Calculated properties

At the LAK on r2SCAN geometries level, an O atom (bonded to 1 In and 3 Zn at 1.99 to 2.15 Å) in amorphous InGaZnO4 of low density (5.53 g/cm³) (defect-free, quenched sample 5) (remark: such values missed their lab check; a learned potential made the glass) shows a ¹⁷O quadrupole coupling C_Q (eQV_zz/h) of -2.19 MHz.